Calculated properties

We ran r²SCAN+rVV10 with HSE06 band edges on the PbS(100)/NiO(100) heterojunction (remark: this method missed its lab check) and found that its barrier height for electrons going from NiO to PbS is -3.34 eV.